1. CoSr3C3PN2 (space group #6): SevenNet-l3i5 (machine-learned potential) (remark: doubtful: the cell and its end members may not have kept one structure) mixing energy relative to Sr3CoC3N3 and Sr3CoC3P3 in the P63/m structure 6.952 meV per atom